First-principles data

Al(N(CH3)2)2(acac)/RuAl(110) (Al/Ru-terminated), acac: acetylacetonate; rev-vdW-DF2; longest C-C bond length within the adsorbate 1.52 Å; C-O bond length within the adsorbate 1.37 Å; Al-O bond length within the adsorbate 1.77 Å; Al-N bond length within the adsorbate 1.89 Å; longest C-N bond length within the adsorbate 1.48 Å
cyclo[CH2CH2CH2CH2CH2] adsorbed on Al-terminated NiAl(100); rev-vdW-DF2; longest C-C bond length within the adsorbate 1.55 Å
Sc(cyclo[CCHCHCHCH])CpCl adsorbed on Sc/Si-terminated ScSi(010) (axes c < a < b); rev-vdW-DF2; longest C-C bond length within the adsorbate 1.43 Å; Sc-Cl bond length within the adsorbate 2.60 Å
Co(CH2CHCH2)(CO)3 on the Co/Si-terminated (100) surface of CoSi at an initial CH3 coverage of 5.1 nm⁻², in-plane cell area 1.56 nm²; rev-vdW-DF2; longest C-C bond length within the adsorbate 1.42 Å; longest C-O bond length within the adsorbate 1.23 Å
Hf(CH3O)(MeCp)2(CH3)(NH3) adsorbed on Hf/N-terminated HfN(100); rev-vdW-DF2; longest C-C bond length within the adsorbate 1.50 Å; longest Hf-H bond length within the adsorbate 2.17 Å; longest C-H bond length within the adsorbate 1.18 Å; Hf-O bond length within the adsorbate 2.15 Å; C-O bond length within the adsorbate 1.42 Å; Hf-N bond length within the adsorbate 2.47 Å